Calculated properties

Task: estimate the r2SCAN+rVV10 result for Ge3Se2TeY6 [No. 12].
Answer: 46 component of the elastic stiffness tensor in Voigt notation -8.6 GPa

Q: What does r2SCAN give for NbPt7 [No. 12]?
A: The 11 component of the elastic stiffness tensor in Voigt notation is 366 GPa, the 12 component of the elastic stiffness tensor in Voigt notation is 234 GPa, the 13 component of the elastic stiffness tensor in Voigt notation is 195 GPa, the 22 component of the elastic stiffness tensor in Voigt notation is 362 GPa, the 23 component of the elastic stiffness tensor in Voigt notation is 225 GPa and the 33 component of the elastic stiffness tensor in Voigt notation is 390 GPa.

Q: What does r2SCAN+U give for HgO14P4V2 [No. 2]?
A: The 11 component of the elastic stiffness tensor in Voigt notation is 148 GPa, the 12 component of the elastic stiffness tensor in Voigt notation is 59.2 GPa, the 13 component of the elastic stiffness tensor in Voigt notation is 45.7 GPa, the 22 component of the elastic stiffness tensor in Voigt notation is 177 GPa, the 23 component of the elastic stiffness tensor in Voigt notation is 62.0 GPa and the 33 component of the elastic stiffness tensor in Voigt notation is 101 GPa.

Q: What does r2SCAN give for Cu2CdGeSe4 (copper cadmium germanium selenide) [No. 7]?
A: The 46 component of the elastic stiffness tensor in Voigt notation is -0.7 GPa.

Task: estimate the r2SCAN result for HfScZr6 [No. 38].
Answer: 44 component of the elastic stiffness tensor in Voigt notation 53.1 GPa, 55 component of the elastic stiffness tensor in Voigt notation 40.9 GPa and 66 component of the elastic stiffness tensor in Voigt notation 41.6 GPa

Q: What does r2SCAN give for AuF6Pd [No. 2]?
A: The 45 component of the elastic stiffness tensor in Voigt notation is -9.1 GPa, the 46 component of the elastic stiffness tensor in Voigt notation is -5.5 GPa and the 56 component of the elastic stiffness tensor in Voigt notation is -8.2 GPa.

Q: What does r2SCAN+U+rVV10 give for C6H12CaMnO12 [No. 15]?
A: The 46 component of the elastic stiffness tensor in Voigt notation is 2.2 GPa.

Task: estimate the r2SCAN result for AuMg2 [No. 62].
Answer: 11 component of the elastic stiffness tensor in Voigt notation 59.1 GPa, 12 component of the elastic stiffness tensor in Voigt notation 60.3 GPa, 13 component of the elastic stiffness tensor in Voigt notation 42.7 GPa, 22 component of the elastic stiffness tensor in Voigt notation 112 GPa, 23 component of the elastic stiffness tensor in Voigt notation 65.3 GPa and 33 component of the elastic stiffness tensor in Voigt notation 117 GPa

Task: estimate the r2SCAN result for HfPdAu2 [Pmmn].
Answer: 44 component of the elastic stiffness tensor in Voigt notation 68.6 GPa, 55 component of the elastic stiffness tensor in Voigt notation 51.7 GPa and 66 component of the elastic stiffness tensor in Voigt notation 40.6 GPa

Q: What does r2SCAN+U give for Ca3Cr3O16P4 [No. 2]?
A: The 24 component of the elastic stiffness tensor in Voigt notation is 1.5 GPa, the 25 component of the elastic stiffness tensor in Voigt notation is 7.6 GPa, the 26 component of the elastic stiffness tensor in Voigt notation is -5.8 GPa, the 34 component of the elastic stiffness tensor in Voigt notation is -11.5 GPa, the 35 component of the elastic stiffness tensor in Voigt notation is -5.5 GPa and the 36 component of the elastic stiffness tensor in Voigt notation is -2.0 GPa.

Task: estimate the r2SCAN+rVV10 result for CsFe4HC13O13 [Cc].
Answer: 11 component of the elastic stiffness tensor in Voigt notation 18.2 GPa, 12 component of the elastic stiffness tensor in Voigt notation 7.5 GPa, 13 component of the elastic stiffness tensor in Voigt notation 9.3 GPa, 22 component of the elastic stiffness tensor in Voigt notation 15.4 GPa, 23 component of the elastic stiffness tensor in Voigt notation 10.2 GPa and 33 component of the elastic stiffness tensor in Voigt notation 19.5 GPa

Task: estimate the r2SCAN result for Ca2Sb2O2Se3 [C2/m] (remark: elastically unstable).
Answer: 11 component of the elastic stiffness tensor in Voigt notation 54.8 GPa, 12 component of the elastic stiffness tensor in Voigt notation 24.3 GPa, 13 component of the elastic stiffness tensor in Voigt notation 32.4 GPa, 22 component of the elastic stiffness tensor in Voigt notation 105 GPa, 23 component of the elastic stiffness tensor in Voigt notation 26.9 GPa and 33 component of the elastic stiffness tensor in Voigt notation 88.0 GPa

Q: What does r2SCAN give for YbCu2 [Imma]?
A: The 44 component of the elastic stiffness tensor in Voigt notation is 32.1 GPa, the 55 component of the elastic stiffness tensor in Voigt notation is 44.6 GPa and the 66 component of the elastic stiffness tensor in Voigt notation is 27.9 GPa.

Task: estimate the r2SCAN result for Ca3Pt3Ga [Cmcm].
Answer: 44 component of the elastic stiffness tensor in Voigt notation 35.9 GPa, 55 component of the elastic stiffness tensor in Voigt notation 31.2 GPa and 66 component of the elastic stiffness tensor in Voigt notation 35.8 GPa

Q: What does r2SCAN give for Na2LiRhH6 [P-3m1]?
A: The 11 component of the elastic stiffness tensor in Voigt notation is 54.0 GPa, the 12 component of the elastic stiffness tensor in Voigt notation is 10.4 GPa, the 13 component of the elastic stiffness tensor in Voigt notation is -2.2 GPa, the 33 component of the elastic stiffness tensor in Voigt notation is 68.4 GPa, the 44 component of the elastic stiffness tensor in Voigt notation is 5.7 GPa and the 14 component of the elastic stiffness tensor in Voigt notation is 0.0 GPa.

Q: What does r2SCAN+U give for Fe8GaO16Zn3 [No. 6]?
A: The 46 component of the elastic stiffness tensor in Voigt notation is -2.6 GPa.

Q: What does r2SCAN give for As2O7Pd2 [No. 12]?
A: The 44 component of the elastic stiffness tensor in Voigt notation is 58.8 GPa, the 55 component of the elastic stiffness tensor in Voigt notation is 48.8 GPa, the 66 component of the elastic stiffness tensor in Voigt notation is 31.7 GPa, the 15 component of the elastic stiffness tensor in Voigt notation is 30.9 GPa, the 25 component of the elastic stiffness tensor in Voigt notation is 42.3 GPa and the 35 component of the elastic stiffness tensor in Voigt notation is 47.5 GPa.

Task: estimate the r2SCAN result for Pd2RhRu [No. 160].
Answer: 11 component of the elastic stiffness tensor in Voigt notation 367 GPa, 12 component of the elastic stiffness tensor in Voigt notation 158 GPa, 13 component of the elastic stiffness tensor in Voigt notation 167 GPa, 33 component of the elastic stiffness tensor in Voigt notation 376 GPa, 44 component of the elastic stiffness tensor in Voigt notation 64.3 GPa and 14 component of the elastic stiffness tensor in Voigt notation -18.4 GPa

Q: What does r2SCAN give for AgAs2 [P21/c]?
A: The 46 component of the elastic stiffness tensor in Voigt notation is -11.2 GPa.

Q: What does r2SCAN give for ZrCuAu [P-6m2]?
A: The 11 component of the elastic stiffness tensor in Voigt notation is 238 GPa, the 12 component of the elastic stiffness tensor in Voigt notation is 142 GPa, the 13 component of the elastic stiffness tensor in Voigt notation is 101 GPa, the 33 component of the elastic stiffness tensor in Voigt notation is 160 GPa and the 44 component of the elastic stiffness tensor in Voigt notation is 44.4 GPa.

Q: What does r2SCAN give for monoclinic rubidium molybdate?
A: The 11 component of the elastic stiffness tensor in Voigt notation is 53.5 GPa, the 12 component of the elastic stiffness tensor in Voigt notation is 20.7 GPa, the 13 component of the elastic stiffness tensor in Voigt notation is 17.7 GPa, the 22 component of the elastic stiffness tensor in Voigt notation is 44.5 GPa, the 23 component of the elastic stiffness tensor in Voigt notation is 12.7 GPa and the 33 component of the elastic stiffness tensor in Voigt notation is 63.8 GPa.

Q: What does r2SCAN give for Cu2SSe2Sn [No. 36]?
A: The 44 component of the elastic stiffness tensor in Voigt notation is 19.5 GPa, the 55 component of the elastic stiffness tensor in Voigt notation is 21.8 GPa and the 66 component of the elastic stiffness tensor in Voigt notation is 25.1 GPa.

Q: What does r2SCAN give for La2OScZr [No. 123]?
A: The 11 component of the elastic stiffness tensor in Voigt notation is 117 GPa, the 12 component of the elastic stiffness tensor in Voigt notation is 14.8 GPa, the 13 component of the elastic stiffness tensor in Voigt notation is 47.2 GPa, the 33 component of the elastic stiffness tensor in Voigt notation is 159 GPa, the 44 component of the elastic stiffness tensor in Voigt notation is 50.7 GPa and the 66 component of the elastic stiffness tensor in Voigt notation is 36.7 GPa.

Q: What does r2SCAN give for YSc2Pd3 [P4/mmm]?
A: The 11 component of the elastic stiffness tensor in Voigt notation is 159 GPa, the 12 component of the elastic stiffness tensor in Voigt notation is 83.7 GPa, the 13 component of the elastic stiffness tensor in Voigt notation is 88.8 GPa, the 33 component of the elastic stiffness tensor in Voigt notation is 165 GPa, the 44 component of the elastic stiffness tensor in Voigt notation is 35.8 GPa and the 66 component of the elastic stiffness tensor in Voigt notation is 40.0 GPa.